Calculated properties

La3Mg3Co2 in C2/m / r²SCAN / electric field gradient V_zz at Co: 5.94 ×10²¹ V/m² / (V_xx − V_yy)/V_zz at the Co site: 0.47 / magnitude of C_Q(Co): 60.3 MHz / highest nuclear quadrupole resonance frequency of cobalt: 12.6 MHz
SrZn11Ga in C2/m / r²SCAN / electric field gradient V_zz at Sr: 1.40 ×10²¹ V/m² / (V_xx − V_yy)/V_zz at the Sr site: 0.49 / magnitude of C_Q(Sr): 10.4 MHz / highest nuclear quadrupole resonance frequency of strontium: 1.69 MHz / electric field gradient V_zz at Ga: -2.31 ×10²¹ V/m² / (V_xx − V_yy)/V_zz at the Ga site: 0.63
AgBi5S8 in F-43m, cubic / r2SCAN+rVV10 / electric field gradient V_zz at Ag: 0.00 ×10²¹ V/m²
Fe14CoNi in Cmmm / r²SCAN / electric field gradient V_zz at Co: 3.23 ×10²¹ V/m² / (V_xx − V_yy)/V_zz at the Co site: 0.21 / magnitude of C_Q(Co): 32.8 MHz / highest nuclear quadrupole resonance frequency of cobalt: 6.99 MHz / electric field gradient V_zz at Ni: 1.58 ×10²¹ V/m² / (V_xx − V_yy)/V_zz at the Ni site: 0.34
Y3Co2Si4 in C2/m, monoclinic / r²SCAN / electric field gradient V_zz at Co: 5.38 ×10²¹ V/m² / (V_xx − V_yy)/V_zz at the Co site: 0.81 / magnitude of C_Q(Co): 54.6 MHz / highest nuclear quadrupole resonance frequency of cobalt: 10.9 MHz
Rb2NbBr5Cl in I4mm, tetragonal / r2SCAN+rVV10 / electric field gradient V_zz at Rb: -0.88 ×10²¹ V/m² / (V_xx − V_yy)/V_zz at the Rb site: 0.58 / magnitude of C_Q(Rb): 2.84 MHz / highest nuclear quadrupole resonance frequency of rubidium: 1.50 MHz / electric field gradient V_zz at Nb: 8.82 ×10²¹ V/m² / (V_xx − V_yy)/V_zz at the Nb site: 0.00
Sr3ScZn4 in P4/mmm, tetragonal / r²SCAN / electric field gradient V_zz at Sc: 3.32 ×10²¹ V/m² / (V_xx − V_yy)/V_zz at the Sc site: 0.00 / magnitude of C_Q(Sc): 17.6 MHz / highest nuclear quadrupole resonance frequency of scandium: 3.78 MHz
C20H10F2N2O2 in P21/c, monoclinic / r2SCAN+rVV10 / electric field gradient V_zz at O: -15.4 ×10²¹ V/m² / (V_xx − V_yy)/V_zz at the O site: 0.20 / magnitude of C_Q(O): 9.55 MHz / highest nuclear quadrupole resonance frequency of oxygen: 2.84 MHz / electric field gradient V_zz at N: -6.44 ×10²¹ V/m² / (V_xx − V_yy)/V_zz at the N site: 0.49
MnRh4Zn2Sn in P4/mmm, tetragonal / r²SCAN / electric field gradient V_zz at Mn: -0.11 ×10²¹ V/m² / (V_xx − V_yy)/V_zz at the Mn site: 0.65 / magnitude of C_Q(Mn): 0.908 MHz / highest nuclear quadrupole resonance frequency of manganese: 0.255 MHz / electric field gradient V_zz at Rh: 1.51 ×10²¹ V/m² / (V_xx − V_yy)/V_zz at the Rh site: 0.44
CaAu2SnSe4 in I222, orthorhombic / r2SCAN+rVV10 / electric field gradient V_zz at Se: -27.1 ×10²¹ V/m² / (V_xx − V_yy)/V_zz at the Se site: 0.81
Ba2Pt4AgIn3 in P-4m2, tetragonal / r²SCAN / electric field gradient V_zz at Ba: -0.93 ×10²¹ V/m² / (V_xx − V_yy)/V_zz at the Ba site: 0.40 / magnitude of C_Q(Ba): 5.30 MHz / highest nuclear quadrupole resonance frequency of barium: 2.72 MHz / electric field gradient V_zz at Ag: 3.11 ×10²¹ V/m² / (V_xx − V_yy)/V_zz at the Ag site: 0.00
SrZn3(CO3)4 in R32, rhombohedral / r²SCAN / electric field gradient V_zz at Sr: -5.34 ×10²¹ V/m² / (V_xx − V_yy)/V_zz at the Sr site: 0.00 / magnitude of C_Q(Sr): 39.4 MHz / highest nuclear quadrupole resonance frequency of strontium: 6.57 MHz / electric field gradient V_zz at Zn: 0.98 ×10²¹ V/m² / (V_xx − V_yy)/V_zz at the Zn site: 0.52
YNi4Pt in Cmmm, orthorhombic / r²SCAN / electric field gradient V_zz at Y: 5.98 ×10²¹ V/m² / (V_xx − V_yy)/V_zz at the Y site: 0.18
Ca2RhIrN2 in Pmmm, orthorhombic / r²SCAN / electric field gradient V_zz at Ca: 0.46 ×10²¹ V/m² / (V_xx − V_yy)/V_zz at the Ca site: 0.24 / magnitude of C_Q(Ca): 0.457 MHz / highest nuclear quadrupole resonance frequency of calcium: 0.097 MHz / electric field gradient V_zz at Rh: -15.2 ×10²¹ V/m² / (V_xx − V_yy)/V_zz at the Rh site: 0.01
yttrium trifluoride in P-3c1, trigonal / r²SCAN / electric field gradient V_zz at Y: -3.41 ×10²¹ V/m² / (V_xx − V_yy)/V_zz at the Y site: 0.88
ZrRu3Ga2 in P4/mmm, tetragonal / r²SCAN / electric field gradient V_zz at Zr: 0.25 ×10²¹ V/m² / (V_xx − V_yy)/V_zz at the Zr site: 0.00 / magnitude of C_Q(Zr): 1.07 MHz / highest nuclear quadrupole resonance frequency of zirconium: 0.322 MHz / electric field gradient V_zz at Ga: -1.73 ×10²¹ V/m² / (V_xx − V_yy)/V_zz at the Ga site: 0.00